Within LAK, copper iron diselenide (space group #111) is found to have a calculated bandgap energy of 0.83 eV.

Within BEEF-vdW, GdRu₂ (space group #194) is found to have a total magnetic moment per atom of 2.25 Bohr magnetons per atom. In experiments on it, the saturation moment per atom is 2.12 μB (C14).